Computed values

When negative charge carriers (e⁻) in lanthanum molybdenum oxide (La2MoO6) in I-42m is calculated with r²SCAN with spin–orbit coupling, the S (900 K, doping 1e+18 cm⁻³) is -850 uV/K, the S (900 K, doping 1e+19 cm⁻³) is -652 uV/K, the S (900 K, doping 1e+20 cm⁻³) is -453 uV/K and the S (900 K, doping 1e+21 cm⁻³) is -253 uV/K. We ran PBEsol on HSE06 bands with spin–orbit coupling on holes in InAl3Sb4 in P-43m and found that its energy of the highest-frequency phonon mode is 40 meV. When Sr2CoSi2O7 in P-421m is calculated with r²SCAN+U, the calculated energy band gap is 3.68 eV. We ran r²SCAN+rVV10 on platinum selenide (PtSe2) in R-3m and found that its √⟨u²⟩ per Cartesian component for Pt at 298 K is 0.093 Å and its √⟨u²⟩ per Cartesian component for Se at 298 K is 0.102 Å. When thallium indium sulfide (TlIn5S6) in P21/m is calculated with r²SCAN+rVV10 and r²SCAN, the vibrational frequency with the highest IR intensity is 250 cm-1, the integrated intensity of the strongest infrared absorption band is 605 km/mol, the total integrated IR intensity is 5275 km/mol and the max. polar LO freq. is 331 cm-1. We ran r²SCAN+rVV10 on CsTmS2 in R-3m and found that its maximum phonon frequency is 298 cm-1, its maximum ω_LO(Γ) is 298 cm-1, its phonon band centre is 156 cm-1, its Θ_D from the first moment of the phonon DOS is 299 K, its largest phonon band gap is 38 cm-1 and its zero-point vibrational energy is 29.0 meV/atom. We ran r2SCAN on strontium zinc platinum oxide (Sr3ZnPtO6) in R-3c and found that its sum of the 0 K compliance matrix elements S11 and S12 is 4.17 1/TPa, its s13(0 K) is -1.16 1/TPa and its s33(0 K) is 4.79 1/TPa. We ran HSE06 with spin–orbit coupling on negative charge carriers (e⁻) in CdCu2GeTe3Se in Cm and found that its S (900 K, doping 1e+18 cm⁻³) is -245 uV/K, its S (900 K, doping 1e+19 cm⁻³) is -295 uV/K and its S (900 K, doping 1e+20 cm⁻³) is -144 uV/K.